Calculated properties

We ran HSE06-D3(BJ)//r²SCAN+rVV10 on the etch step (*N)2Si(OH)2 + H2O(g) + NH3(g) → (*N)Si(OH)3 + *NH + NH3(g) (H2O breaking the Si-N back bond, with NH3 as the proton's relay; once the site has reacted with 1 H2O; the site also has a dative bond to *NH2) on β-Si<sub>3</sub>N<sub>4</sub>(0001) with a NH<sub>2</sub> coverage of 6.0 nm⁻² and a NH coverage of 6.0 nm⁻² (simulation cell with a 1.50 nm² cross-section parallel to the surface) (remark: not checked against measurements; other bonds change too) and found that its ΔE<sub>r</sub> from isolated reactants to desorbed products is -1.43 eV, its lowest reaction energy found among the sites, separated reactants to separated products is -1.47 eV, its reaction energy before product desorption, relative to the separated reactants is -1.80 eV and its desorption energy (E<sub>des</sub>) of the gas-phase product is 0.37 eV.